First-principles data

1. IrSi2 (Fm-3m), (111) surface, 9.8 Å film: r2SCAN meta-GGA mean distance to the nearest neighbour 2.426 Å, distance between the film's outermost nuclei 8.051 Å, shortest distance between two atoms 2.414 Å
2. chalcopyrite AgGaSe2 (I-42d), (110) surface, 8.4 Å film: GGA-PBEsol mean distance to the nearest neighbour 2.422 Å, distance between the film's outermost nuclei 7.365 Å, shortest distance between two atoms 2.309 Å